Q: What does r2SCAN give for VW2Cr (space group P4/mmm)?
A: The interband ε2 averaged over 800–2500 nm is 37.

Q: What does r2SCAN give for Pd₈AgZn₂ (space group C2/m)?
A: The interband ε2 averaged over 800–2500 nm is 50.

Q: What does r2SCAN give for Hf₄In₂BN (space group P3̄m1)?
A: The interband ε2 averaged over 800–2500 nm is 26.

Q: What does r2SCAN give for Mg₂Pd₃Ag (space group P3̄m1)?
A: The interband ε2 averaged over 800–2500 nm is 33.

Task: estimate the r2SCAN result for Pt₃Zn (space group Cmmm).
Answer: interband ε2 averaged over 800–2500 nm 38

Task: estimate the r2SCAN result for Ba₂Mg₃AuSn₄ (space group P4̄m2).
Answer: interband ε2 averaged over 800–2500 nm 18

Q: What does r2SCAN give for Pd5Zn6 (space group Immm)?
A: The interband ε2 averaged over 800–2500 nm is 37.

Q: What does r2SCAN give for Na₂In₃Ge (space group Cm)?
A: The interband ε2 averaged over 800–2500 nm is 17.

Q: What does r2SCAN give for Ta₂AlC (space group R3m)?
A: The interband ε2 averaged over 800–2500 nm is 18.

Task: estimate the r2SCAN result for Y₃HfRu₄ (space group R3̄m).
Answer: interband ε2 averaged over 800–2500 nm 14

Q: What does r2SCAN give for Y₆Si₂AsS₃ (space group C2/m)?
A: The interband ε2 averaged over 800–2500 nm is 6.3.

Q: What does r2SCAN give for RhIrCu (space group P6₃mc)?
A: The interband ε2 averaged over 800–2500 nm is 88.

Task: estimate the r2SCAN result for Ni3Ir (space group I4/mmm).
Answer: interband ε2 averaged over 800–2500 nm 62

Task: estimate the r2SCAN result for Ca₄GeSb (space group P4/mmm).
Answer: interband ε2 averaged over 800–2500 nm 0.79

Q: What does r2SCAN give for MoSi2-type Hf₂Cu?
A: The interband ε2 averaged over 800–2500 nm is 38.

Q: What does r2SCAN give for BaIr₄Ge₆ (space group Fmm2)?
A: The interband ε2 averaged over 800–2500 nm is 9.7.

Q: What does r2SCAN give for LaMgAgIn (space group F4̄3m)?
A: The interband ε2 averaged over 800–2500 nm is 21.

Task: estimate the r2SCAN result for ScZrRu (space group C2/m).
Answer: interband ε2 averaged over 800–2500 nm 41

Task: estimate the r2SCAN result for Zr₃Si₂ (space group P4/mbm).
Answer: interband ε2 averaged over 800–2500 nm 28

Q: What does r²SCAN+rVV10 give for SrRhSb (space group P21/c)?
A: The interband ε2 averaged over 800–2500 nm is 26.

Q: What does r2SCAN give for Ca3MgAu6Ge4 (space group Imm2)?
A: The interband ε2 averaged over 800–2500 nm is 28.

Q: What does r2SCAN give for YCu₂GaGe (space group P4/nmm)?
A: The interband ε2 averaged over 800–2500 nm is 26.

Task: estimate the r2SCAN result for Ti₂NbRh₅ (space group Pbam).
Answer: interband ε2 averaged over 800–2500 nm 47

Task: estimate the r2SCAN result for La₂Pt₄BiSb₃ (space group P4̄m2).
Answer: interband ε2 averaged over 800–2500 nm 33